Simulation summary

With vdW-DF2, we obtain for titanium at the hafnium position in a sheet of HfS2 (x_Ti = 6.25%) an IP of 6.74 eV.
With DFT (r2SCAN), we obtain for the neutral manganese vacancy (site 3 of 5) in quadruple perovskite BiMn7O12 (#8) (relative to the pure elements, supercell of 40 atoms) an E_form of 4.20 eV.
With DFT (r2SCAN), we obtain for HfIrCoIn (#44) a polycrystalline longitudinal sound velocity of 4.524 km/s, a transverse sound velocity v_t of the polycrystalline aggregate of 2.363 km/s and a Debye temperature derived from elastic moduli of 310.6 K.
Calculations on a neutral phosphorus-on-arsenic antisite defect in ordered NbAs0.25P0.75 (#7) (relative to the pure elements, supercell of 32 atoms) with r2SCAN+rVV10 yield an E_form of -0.68 eV.